aqueous scission of the gallium–nitrogen bond in GaF$_2$(H$_2$O)-NHGa(OH)$_2$(H$_2$O) (a molecular model for GaN) by HF in the presence of H$_3$O⁺, 3 additional explicit water molecules, 1 M preassociated etchant, incoming ligand binds to the metal first | ωB97M-V/SMD//B3LYP-D4 (remark: this method missed its lab check; includes the metal's uptake of water; the metal may hold too few waters; forms with a further bridge, which can be much lower, were left out) | electronic energy of the reactant complex relative to the isolated reactants -138.1 kJ mol⁻¹ | electronic energy of the first transition structure (Ga–F formation accompanied by H transfer) measured from the reactants at infinite separation -121.7 kJ mol⁻¹ | relative electronic energy of the intermediate with the bond uncleaved and a new ligand other than water at the metal center (separated reactants = 0) -155.2 kJ mol⁻¹ | E$_{elec}$(TS2, Ga–N breaking and H transfer) − E$_{elec}$(separated reactants) -85.4 kJ mol⁻¹ | ΔE$_{el}$(separated reactants → product complex) -178.2 kJ mol⁻¹
reaction Al(N(CH3)2)(dmap)* → Al(dmap)* + N(CH3)2* on Al-terminated NiAl(100), dmap: 1-dimethylamino-2-propoxide | harmonic transition-state theory on rev-vdW-DF2 (remark: this method missed its lab check on barriers) | log10 of the forward rate constant in s⁻¹ at 200 °C 6.2 | log10 of the forward rate constant in s⁻¹ at 300 °C 7.5 | log10 of the forward rate constant in s⁻¹ at 400 °C 8.4 | lg(k$_{rev}$/s⁻¹) at 300 °C, site-normalised, unit coverages 5.6
wurtzite AlN (P63mc), S on N's site next to Zn on Al's site, charge 0 | r²SCAN (remark: such values missed their lab check) | initial-state N 1s core-level binding-energy shift relative to the perfect crystal, averaged over 2 atoms 2.4 Å from the defect center -0.40 eV | N 1s binding energy shift relative to defect-free bulk in the initial-state approximation (single atom 2.5 Å from the defect centre) -0.29 eV | N 1s binding energy shift relative to defect-free bulk in the initial-state approximation (single atom 3.0 Å from the defect centre) -0.02 eV | N 1s binding energy shift relative to defect-free bulk in the initial-state approximation (single atom 3.9 Å from the defect centre) 0.07 eV | N 1s binding energy shift relative to defect-free bulk in the initial-state approximation (single atom 5.4 Å from the defect centre) 0.31 eV
HfZrO4 (Pc), Si on Hf's site next to Si on Hf's site, polar orthorhombic phase, Hf and Zr in alternate (001) planes, charge -1, spin 1/2, about C1 symmetry, nucleus: Si with 5 O at 1.71 to 1.83 Å, part of the defect, 6.45 Å from the atom with the most spin | r²SCAN on HSE06 geometries (remark: this charge is never the stable one; the isotropic part lacks core polarization) | ²⁹Si a$_{iso}$ 0.06 MHz | A$_{dip}$(²⁹Si) (A∥ = A$_{iso}$ + 2A_dip) -0.11 MHz
a free-standing (100) film of 6 cation layers cut from polar orthorhombic (Pca21) ZrO2, polar axis c, 1×2 cell, bare, doped with 1 Sn for Zr per 51 Å² cell, dopants in the middle layers | r²SCAN on r²SCAN+rVV10 geometries (remark: not checked against measurements; the doped film is only metastable) | solution energy (taking up rutile SnO2 and giving off monoclinic ZrO2) 0.265 eV per Sn | absolute change in vacuum-level offset upon doping 0.20 eV
zinc-blende Si$_{0.5}$Ge$_{0.5}$, complex formed by P replacing Ge and Sb replacing Si, an ordered alloy, charge 0, atom: P with 3 Si at 2.26 to 2.27 Å, part of the defect | r²SCAN ΔSCF (remark: such values missed their lab check, which had only other elements; one k-point can split like atoms by about 0.3 eV) | P 2p BE shift referenced to the phosphorus-on-germanium defect with charge +1 -1.71 eV | initial-state P 2p binding-energy shift with respect to the P_Ge defect with charge +1 -1.60 eV | P 2p XPS shift due to final-state effects (referenced to phosphorus substituting for germanium in the +1 charge state) -0.11 eV
C$_2$H$_5$ on EtCp-precovered Rh(111) (1.9 EtCp/nm²), 1.57 nm² surface supercell | r²SCAN+rVV10//rev-vdW-DF2 (remark: the same calculation in rev-vdW-DF2 missed its lab check on clean surfaces; the slab's lower magnetic state isn't used) | E$_f$ (vs. CH$_4$(g), H$_2$(g)) 1.13 eV
tetragonal SrTiO3 (I4/mcm), Au on Ti's site, charge -2, spin 1/2, about C1 symmetry, nucleus: O with 1 Ti at 1.75 Å, 1 Au at 2.31 Å and 3 Sr at 2.45 to 3.08 Å, 2.31 Å from the atom with the most spin | PBEsol on HSE06 geometries (remark: this charge is never the stable one; some of the distortion may be the host's own) | ¹⁷O isotropic hyperfine coupling constant 3.83 MHz | axial component of the ¹⁷O hyperfine tensor, (A∥ − A$_{iso}$)/2 -0.40 MHz | ¹⁷O NQCC -1.78 MHz | net spin within the atom's Voronoi cell -0.002 electrons
clean Mo(110) surface, C atom (bonded to H, 2 C and Hf; one of 7 alike) of intact adsorbed Hf(MeCp)2Me(OMe), at a coverage of 0.65/nm² | r²SCAN on r²SCAN+rVV10 geometries (remark: partly dissociated, with a bond stretched by over 18%; at best metastable, as a reacted form is lower) | atoms-in-molecules (AIM) charge on C in the ground state -0.20 e | Bader charge on core-ionised C, counting the hole's positive charge -1.32 e | change in adsorbate Bader electron population from the ground state to the core-hole state (overestimates electron transfer) 0.80 | highest minus lowest initial-state C 1s core-level shift (CLS) among like atoms 0.29 eV
clean Ir(111) surface after uptake of 11.8 O atoms/nm², surface unit cell of 0.76 nm² | r²SCAN+rVV10 (remark: a rebuilt layer, which a real surface needn't reach; from a provisional projection) | ICOHP prior to modification, averaged over the intact Ir–Ir back bonds of a lifted surface Ir that ends up bound to 4 added O -1.57 eV | modified-surface mean ICOHP for the intact backbonds to Ir at a lifted surface Ir atom that binds 4 of the introduced O atoms -0.71 eV
V_N near the SiO$_2$/GaN(1$\bar{1}$00) interface, 1.7 Å into the GaN from interface 1, site bonded to 4 Ga | TASK (remark: one site in one model; one charge is only metastable; the defect moves or rebonds away from this site; includes a wider rearrangement of the stack; its rebonding leaves an atom further out short of a bond; the same calculation in HSE06 missed its lab check) | +3/+2 trap level above the GaN valence band edge -0.53 eV
Ru(MeCp)2 adsorbed on Ru(0001) precovered with 1.3 (MeCp) per nm², 1.59 nm² surface supercell | rev-vdW-DF2 | shortest interfacial C–Ru bond, adsorbate C to surface Ru 2.29 Å | shortest interfacial H–Ru bond, adsorbate H to surface Ru 1.91 Å | longest ruthenium-carbon bond length in the adsorbate 2.24 Å | longest C–C bond in the adsorbed species 1.50 Å | length of the C–H bond in the adsorbed state 1.17 Å
amorphous oxide with a metal composition of In:Ga:Zn = 3:2:1, O atom (bonded to 2 In and 1 Ga at 1.89 to 2.16 Å), defect-free, melt-quenched sample 8 | LAK on r²SCAN geometries (remark: such values missed their lab check; a learned potential made the glass) | ¹⁷O NMR quadrupolar coupling parameter C_Q 3.54 MHz
SnH(CH$_3$)$_3$ + H$_2$ → SnH$_2$(CH$_3$)$_2$ + CH$_4$ (gas-phase protonolysis) | ωB97M-V//ωB97X-D3(BJ) (remark: this method missed its lab check on activation energies) | Δ‡H at 298 K (singlet PES, referenced to separated reactants) 271.9 kJ mol⁻¹
(101)-oriented alpha-cristobalite SiO$_2$ with 4.9 Q3 Si-OH surface sites per nm², band of the rock of CH2 bonded to two C (mixed with the skeletal bend at Ir bonded to four C and two O; Ir-C stretch of CH bonded to two C and Ir; the 5th highest in wavenumber of 5 such; one mode per cell) at the reacting site after the step O-H* + Ir(EtCp)(cod) → O-Ir(cod)* + EtCpH (cod = 1,5-cyclooctadiene), 1.6 nm² supercell | r²SCAN+rVV10 (remark: such values missed their lab check in r2SCAN+rVV10; the product may have lower forms; less sure, as it couples to atoms that were held) | harm. freq. 420 1/cm | harmonic frequency with H replaced by D 380 1/cm
gaseous Cu(acac)(NMe3), name: (acetylacetonato)(trimethylamine)copper | ωB97M-V//ωB97X-D3(BJ) | ΔE$_{relax}$ (cation, neutral geometry → cation geometry) -0.49 eV
amorphous Hf2Si2O5N2, reaction Hf-O + NH3 → Hf-NH2 + H-O of one molecule with one Hf-O bond, at one 2.03 Å bond picked as typical, with the attacked Hf bonded to 5 O and 1 N, and the leaving O to 1 Si and 2 Hf at angles of 84° and 131° to the bond | r²SCAN+rVV10 (remark: a learned potential made the glass; other bonds change too; the attacked bond doesn't fully break) | ZPE correction to the TS energy (relative to the gas-phase molecule and the empty glass) 0.10 eV | zero-point energy correction to the reaction energy (relative to the free gas and the empty glass) 0.12 eV
amorphous Ga-Zn mixed oxide with a molar Ga-to-Zn ratio of 1:1, O atom (bonded to 1 Ga and 3 Zn; 3.59 Å from the defect) at an O vacancy (charge 0; the missing O was bonded to 2 Ga and 1 Zn; nearest metals Ga at 1.7 Å, Zn at 1.9 Å, Ga at 2.9 Å, Ga at 3.0 Å and Ga at 3.6 Å) | r²SCAN (remark: not checked against measurements; a learned potential made the glass; includes a lasting rearrangement of the glass; with the core hole its sign may differ) | initial-state oxygen 1s core-electron binding energy minus its mean value in the film without defects 0.78 eV | O 1s binding energy shift in the initial-state approximation, relative to the same atom without the defect 0.18 eV
H$_2$O + Sc(OH)$_2$(NHScF$_2$(H$_2$O))(H$_2$O) = Sc(OH)$_2$(NH$_2$)(H$_2$O) + ScF$_2$(OH)(H$_2$O) (aqueous, left to right), 1 molar in pure water, molecules treated as undissociated, explicit solvent omitted | r²SCAN-D4/SMD//B3LYP-D4 (remark: checked against only a few measurements) | Δ$_r$G(25 °C) -49.2 kJ mol⁻¹
amorphous In-Ga mixed oxide with a molar In-to-Ga ratio of 1:5, O atom (neighbours Ga at 1.88 Å (which has 4 O), Ga at 1.89 Å (4 O), Ga at 1.98 Å (4 O); 2.21 Å from the defect) at an O vacancy (charge +2; the missing O was bonded to 1 In and 2 Ga; nearest metals Ga at 2.1 Å, Ga at 2.4 Å, In at 2.5 Å, Ga at 3.6 Å and Ga at 3.6 Å) | LAK with a full core hole on r²SCAN geometries (remark: such values missed their lab check; a learned potential made the glass; includes a lasting rearrangement of the glass) | O K-edge onset energy relative to that of the same atom in the defect-free cell 0.82 eV | O K-edge NEXAFS centroid shift referenced to the same atom without the defect -0.14 eV
the transition state of the gas-phase abstraction Al(N(CH3)2)3 + NH2 → Al(CH3NCH2)(N(CH3)2)2 + NH3, doublet path | ωB97X-D3(BJ) | d(C–H) of the breaking bond 1.31 Å | Mayer bond order of the breaking C–H bond 0.60 | length of the developing nitrogen–hydrogen bond 1.46 Å | MBO(N···H) for the bond being formed 0.30
amorphous In-Zn mixed oxide with a molar In-to-Zn ratio of 2:1, In atom (bonded to 6 O at 2.14 to 2.26 Å), defect-free, melt-quenched sample 4 | r²SCAN with semicore states (remark: such values missed their lab check, which had only other elements; a learned potential made the glass) | C_Q (e²qQ/h) of ¹¹⁵In 128 MHz
additional iridium atom in the amorphous Nb$_2$O$_5$ matrix, E$_F$ = E$_g$/2 above the VBM | DD-PBE0 on r²SCAN geometries (remark: not checked against measurements; a learned potential made the glass) | most stable charge state 3 e
the second intermediate in the aqueous cleavage of the Ge-Ge bond of Ge(GeH3)(OH)2-GeH3 (a cluster model of germanium) by F⁻, 1 further explicit water, etchant at 1 mol/L, associative path; at this point: with the bond broken and a new group on the center | B3LYP-D4/C-PCM | Ge-Ge bond distance (bond to the leaving group) 4.003 Å | Ge–F distance to the incoming group 1.790 Å | entering group–reaction centre–leaving group bond angle 154 degrees